Calculated properties

| Compound | Symmetry | Method | V/N [A^3/atom] |
|---|---|---|---|
| rubidium potassium phosphide RbK2P | Fm-3m, No. 225 | DFT-r2SCAN | 31.9 |
| PbMg$_4$Te$_3$Se$_2$ | #12 | DFT-r2SCAN | 25.7 |
| Fe$_2$NiTe$_3$ | #167 | DFT-HSE06 | 17.9 |
| BaY$_2$Se$_3$ | #164 | optB86b-vdW | 26.7 |